DFT results

At the DFT-PBEsol level, a (100)-oriented surface of ZnAuHf4 [C2/m] (17.0 Å thick) shows a vacuum work function of 4.11 eV.
According to DFT-PBEsol, a (11-20)-oriented surface of Ni2PtSi6 [P-3m1] (5.9 Å thick) has a vacuum work function of 4.88 eV.
According to DFT (LDA), a (010)-oriented surface of MoPAs [Cmc21] (11.6 Å thick) has a vacuum work function of 4.92 eV.
At the DFT-PBE level, a (100)-oriented surface of RuP (ruthenium monophosphide) [Pnma] (5.5 Å thick) shows a vacuum work function of 4.82 eV.
At the PBE+rVV10L level, a (010)-oriented surface of ordered W0.5Mo0.5Ge0.5Si1.5 [Amm2] (4.6 Å thick) shows a vacuum work function of 4.39 eV.
According to DFT-PBEsol, a (11-20)-oriented surface of MoHfCN [P3m1] (7.4 Å thick) has a vacuum work function of 4.07 eV.
At the DFT (r2SCAN) level, the (0001) surface of ReRu3 [P63/mmc] (6.5 Å film) shows a vacuum work function of 4.92 eV.
At the PW91 level, a (110)-oriented surface of AlCoRuNb [P4mm] (8.7 Å thick) shows a vacuum work function of 4.49 eV.
According to DFT (r2SCAN), a (10-10)-oriented surface of Ti3CN2 [P-3m1] (5.2 Å thick) has a vacuum work function of 3.88 eV.
According to DFT (LDA), a sheet of C (carbon) [R-3m] (number of layers: 4) (remark: doubtful) has a vacuum work function of 4.52 eV. Measurements on C (graphene) find a work function of 4.5 eV (monolayer, undoped).
According to DFT-PBE, a sheet of Mo4S3Te5 (remark: doubtful) has a vacuum work function of 4.98 eV.
According to r²SCAN+D3(BJ), a sheet of VS2 [P-3m1] (4 layers) has a vacuum work function of 5.64 eV.
At the DFT-PBE level, a (010)-oriented surface of C54-titanium disilicide (6.1 Å thick) shows a vacuum work function of 4.69 eV. Experiment gives TiSi2 (Fddd) a work function of 3.95 eV.
At the DFT (r2SCAN) level, a (100)-oriented surface of Al4ZnNi [I422] (12.1 Å thick) shows a vacuum work function of 4.32 eV.
At the DFT (LDA) level, a (110) film of FeCo (~12 Å thick) shows a vacuum work function of 5.23 eV.
According to r²SCAN+rVV10, a (100)-oriented surface of ordered Hf0.75Zr0.25N [Imm2] (7.9 Å thick) has a vacuum work function of 4.20 eV.